With r2SCAN, we obtain for hexagonal TiB2 ([11-20] axis strained uniaxially by +1.2%) a calculated band gap of 0.00 eV. Measurements on unstrained TiB2 (P6/mmm) find a band gap of 0 eV (a metal, no gap).
Calculations on ZrSn5Ga2O2 (Amm2) with HISS yield a calculated band gap of 0.00 eV.
Calculations on monoclinic Zr2CoNiSi2 (C2/m) ([100] axis strained uniaxially by +0.75%) with HSE12s yield a calculated band gap of 0.00 eV.
Calculations on monoclinic RhMnNi2Se8 (C2/m) (at 4 gigapascals) with LDA (remark: not the ground state) yield a calculated band gap of 0.00 eV.
Calculations on SiIBr2 (C2/m) with CAM-B3LYP yield a calculated band gap of 7.26 eV.
With HSE06, we obtain for tetragonal Cr2NiAu (P4/mmm) ([110] axis strained uniaxially by -1.2%) a calculated band gap of 0.00 eV.
Calculations on tetragonal Co2NiSn (P4/mmm) with WC yield a calculated band gap of 0.00 eV.
Calculations on orthorhombic ordered Sr0.5Ca0.5HfO3 (Pmn2_1) with HSE06 yield a calculated band gap of 6.04 eV.
Calculations on rhombohedral Sc3N (R-3c) with HSE06 yield a calculated band gap of 0.00 eV.
Calculations on trigonal RbCdSbCl6 (P312) (biaxial ε∥ = +2.4%, (0001) plane) with ωB97X yield a calculated band gap of 8.63 eV.
Calculations on rhombohedral ordered Cd0.8Hg0.2S (R-3m) with HSE06 yield a calculated band gap of 0.58 eV.
With BEEF-vdW, we obtain for tetragonal Gd4BiSbN4 (P4/mmm) (lattice fixed to that of Gd4BiSbO4) a calculated band gap of 0.00 eV.